1. TeMoO6 (space group P4/mmm), at p = 4.5 GPa: r²SCAN mean atomic volume 13.2 Å³ per atom
2. ordered Ba0.5Sr0.5RuO3 (space group Amm2): LDA mean atomic volume 12.2 Å³ per atom
3. ordered CdSnAs0.5P1.5 (space group Cm): PET-OMAD-S (machine-learned potential) GH 27.09 GPa, Young's modulus (Voigt–Reuss–Hill average) 70.47 GPa, ω_max(Γ) of the simulation cell 341.9 cm^-1, relative energy vs. C2 ordering 26.05 meV per atom, ν (Hill average) 0.301, polycrystalline longitudinal sound velocity 4.332 km s⁻¹
4. Ag2H6SeSO10 (space group P1): MACE-MPA-0 (machine-learned potential) lowest optical phonon frequency at Γ (imaginary shown as negative) 34.21 cm^-1
5. CaMg2N2 (space group P-3m1): PBEsol hole effective mass (harmonic mean over directions) 0.456 m₀, GH 77.68 GPa, Young's modulus (Voigt–Reuss–Hill average) 187.9 GPa, single-crystal elastic constant C11 223.4 GPa, single-crystal elastic constant C12 66.58 GPa
6. HfZrO4 (space group Pc), -2.4% biaxial strain in the (001) plane: PBEsol lowest optical phonon frequency at Γ (imaginary shown as negative) 140.2 cm^-1
7. W3P (space group I-42m): r²SCAN mean atomic volume 14.6 Å³ per atom
8. ordered Sn0.5Ge0.5O2 (space group Cmmm): HSE06@PBE theoretical energy band gap 2.39 eV